crystal	symmetry	system	functional	calculated lowest direct bandgap [eV]	median optical transition energy [eV]
monoclinic Sb4S2Se3Te	Pm	at the lattice parameters of In4S2Se3Te	HSE06+D3(BJ)	0.390	2.307